Computed values

Within WC, IrCuAl in Imma is found to have a calculated band gap of 0.0 eV.